{"compound": "In2MgO6Zn2", "space_group": "R3m", "system": "(11-20) plane strained biaxially by -1%", "method": "DFT (PBEsol)", "calculated band gap [eV]": 1.0}
{"compound": "CuNb2OS5", "space_group": "P1", "system": "under uniaxial strain of +3% in the [010] direction", "method": "hybrid DFT (HSE06)", "calculated band gap [eV]": 0.0}
{"compound": "F4La2S2Sr", "space_group": "I4/mmm", "method": "HISS+SOC", "calculated band gap [eV]": 3.1}
{"compound": "Al3N2O6Sc3", "space_group": "C2/m", "method": "DSH", "calculated band gap [eV]": 5.1}
{"compound": "Al6AsP5", "space_group": "C222", "system": "under uniaxial strain of +2.4% in the [010] direction", "method": "hybrid DFT (HSE06)", "calculated band gap [eV]": 2.1}
{"compound": "LiRhSnTi", "space_group": "F-43m", "method": "hybrid DFT (HSE06)", "calculated band gap [eV]": 1.6}
{"compound": "Cd2Si2P3As", "space_group": "C2", "method": "r2SCAN+D4", "calculated band gap [eV]": 1.5}
{"compound": "BGaNP", "space_group": "P3m1", "system": "(0001) plane strained biaxially by -3.6%, remaining dimensions unchanged", "method": "optB88-vdW", "calculated band gap [eV]": 0.7}
{"compound": "O8P2SrTa", "space_group": "C2/m", "system": "(001) plane strained biaxially by +2%", "method": "DFT (r2SCAN)", "calculated band gap [eV]": 0.0}
{"compound": "Be4OSe3", "space_group": "P-43m", "system": "under uniaxial strain of -1% in the [110] direction", "method": "N12", "calculated band gap [eV]": 1.5}
{"compound": "BiHMgPb", "space_group": "P4/nmm", "method": "hybrid DFT (HSE06)", "calculated band gap [eV]": 0.0}
{"compound": "Se4Te2Ti3", "space_group": "P3m1", "system": "same cell size and shape as Hf3Se4Te2", "method": "rVV10", "calculated band gap [eV]": 0.0}
{"compound": "Cd4MgS5", "space_group": "R3m", "system": "(11-20) plane strained biaxially by -3.6%, remaining dimensions unchanged", "method": "hybrid DFT (HSE06)", "calculated band gap [eV]": 2.5}
{"compound": "Al4As3Sb", "space_group": "P3m1", "method": "SG4", "calculated band gap [eV]": 0.5}
{"compound": "CuAu-ordered CuInS2", "space_group": "P-4m2", "system": "+3% biaxial strain in the (100) plane", "method": "BEEF-vdW", "calculated band gap [eV]": 0.0, "expt.": "unstrained CuInS2 (phase not stated): band gap 1.45 eV (photocathode material)"}
{"compound": "MgS2Zn", "space_group": "R3m", "method": "hybrid DFT (HSE06)", "calculated band gap [eV]": 3.6}
{"compound": "AuBiCsLi", "space_group": "Ama2", "method": "hybrid DFT (HSE06)", "calculated band gap [eV]": 0.6}
{"compound": "InN4Sc3", "space_group": "I4/mmm", "system": "under an applied pressure of 3 GPa", "method": "optB88-vdW", "calculated band gap [eV]": 0.6}
{"compound": "Mo2Si6W", "space_group": "C222", "method": "rev-vdW-DF2", "calculated band gap [eV]": 0.0}
{"compound": "CdInAsS", "space_group": "R3m", "system": "-1.5% uniaxial strain along [0001]", "method": "DFT (LDA)", "calculated band gap [eV]": 0.0}
{"compound": "CsHgO2Rb", "space_group": "I4mm", "method": "hybrid DFT (HSE06)", "calculated band gap [eV]": 3.5}
{"compound": "Cu2Al", "space_group": "Fm-3m", "method": "DFT (LDA)", "calculated band gap [eV]": 0.0}
{"compound": "GeS2", "space_group": "I-42d", "system": "under an applied pressure of 4 GPa", "method": "GW (G0W0@PBE)", "calculated band gap [eV]": 3.3, "expt.": "GeS2 (amorphous, glass) at ambient pressure: optical gap 3.2 eV (approximate)"}
{"compound": "Cd2HfSnO6", "space_group": "R3", "system": "+3% biaxial strain in the (0001) plane, other dimensions held", "method": "DFT (PBEsol)", "calculated band gap [eV]": 1.6}
{"compound": "Hf2N2Se", "space_group": "P63/mmc", "system": "(0001) plane strained biaxially by +1.5%, remaining dimensions unchanged", "method": "hybrid DFT (HSE06)", "calculated band gap [eV]": 1.5}
{"compound": "MnO3Pt", "space_group": "R-3", "method": "PBEsol+DMFT", "calculated band gap [eV]": 2.0}
{"compound": "S5SeZr3", "space_group": "R3", "method": "rVV10", "calculated band gap [eV]": 0.7}
{"compound": "Mo2O8Zr", "space_group": "P-3m1", "method": "DFT (LDA)", "calculated band gap [eV]": 2.9}
{"compound": "SnSi2Ge3", "space_group": "P3m1", "system": "-1.5% biaxial strain in the (0001) plane, other dimensions held", "method": "AM05", "calculated band gap [eV]": 0.0}
{"compound": "Ru2Ni", "space_group": "P-3m1", "system": "+1.6% biaxial strain in the (0001) plane", "method": "HISS", "calculated band gap [eV]": 0.0}
{"compound": "O4Zn2Zr", "space_group": "Pbam", "method": "DFT (r2SCAN)", "calculated band gap [eV]": 3.3}
{"compound": "Y6C2NO3", "space_group": "C2/m", "system": "at 6 GPa", "method": "DFT (PBEsol)", "calculated band gap [eV]": 0.0}